DFT results

crystal	space group	functional	result
AcCoO3	Pm-3m	r2SCAN+U	maximum atomic magnetic moment μ_max 2.03 μB; magnetization 0.39 T; abs((N_↑ − N_↓)/(N_↑ + N_↓)) at E_F 100 %; FM stabilisation energy against the most favourable competing order 44.4 meV per magnetic atom
KSnBi	P63mc	r2SCAN	volume per atom 38.7 Å^3/atom